PBEsol gives CsTlPb2Cl6 [R3] an effective mass of electrons of 0.79 mₑ.